Calculated properties

Q: What does a fit to the RPA's screening (on r2SCAN's bands) give for diindium triselenide (No. 186)?
A: The reciprocal screening length is 1.21 Å⁻¹.